First-principles data

An Ag_Zn center in ZnSe (charge -1, atom: Zn with 4 Se at 2.40 to 2.47 Å, 4.0 Å from the defect) was studied in r2SCAN, where its Bader charge of Zn (ground state) equals 0.80 e and its change in the Bader charge of Zn (from the perfect crystal) equals 0.00 e. Within r2SCAN on r2SCAN+rVV10 geometries, a surface Zn atom (bonded to 3 O, and to O of the adsorbate; 1.2 Å below the adsorbate-free surface's top heavy atom) beside the adsorbed product of the step O-H* + Ti(OiPr)4 → O-Ti(OiPr)3* + iPrOH on hydroxyl-terminated wurtzite ZnO(0001) with bridging OH at a surface density of 5.6 nm⁻² (areal coverage of 0.92 per square nanometer) (remark: the slab has an unscreened polarization field; the product may have lower forms) is found to have a Bader charge of Zn (ground state) of 1.30 e and a Bader charge of Zn (with the core hole, counting its charge) of 1.88 e.